| Crystal | Space group | System | Functional | Remark | Computed VBM–CBM gap [eV] |
|---|---|---|---|---|---|
| HfRh<sub>2</sub>Al<sub>5</sub> | I4/mmm | (1 0 0) slab, d<sub>slab</sub> = 6.1 Å | HSE | - | 0.00 |
| AgCd2AlS4 | I-42m | (100) surface, 11.5 Å film | r²SCAN | - | 1.67 |
| Mn<sub>2</sub>Fe<sub>5</sub>Al | I4/mmm | (1 0 0) slab, d<sub>slab</sub> = 3.9 Å | r²SCAN | - | 0.00 |
| Ba<sub>2</sub>ZrMnO<sub>6</sub> | Fm-3m | - | HSE | not the ground state | 3.06 |
| CsInBiH | P3m1 | (11-20) slab, d<sub>slab</sub> = 4.8 Å | HSE | - | 1.70 |
| Ba2SrCaTe4 | P2/m | - | GGA-PBEsol | - | 1.33 |
| Zr4CoPt | P4/mcc | (101) surface, 8.3 Å film | HSE | - | 0.00 |
| Hf<sub>3</sub>BSe<sub>3</sub> | P2<sub>1</sub>/m | - | HSE | - | 0.00 |
| LaNi<sub>2</sub>Zn<sub>5</sub> | - | film, in (010) orientation,, roughly 7 angstroms thick, using the ordered phase's crystallographic axes, outermost zinc atoms replaced by magnesium | SCAN+rVV10 | - | 0.00 |
| Pt<sub>2</sub>NiCuAl<sub>6</sub> | Cm | (0 1 0) slab, d<sub>slab</sub> = 6.2 Å | GAM | - | 0.00 |
| HfNi<sub>8</sub> | I4/mmm | (1 0 0) slab, d<sub>slab</sub> = 7.6 Å | GGA-PBEsol | - | 0.00 |
| BaCaAsP | P3m1 | - | HSE12 | - | 0.99 |